Computed values

## CsKAgSbCl6 (space group F-43m, no. 216)
PET-OMat-S (machine-learned potential) results
remark: doubtful: the cell and its end members may not have kept one structure
mixing energy relative to Cs2AgSbCl6 and K2AgSbCl6 in the Fm-3m structure: 0.924 meV per atom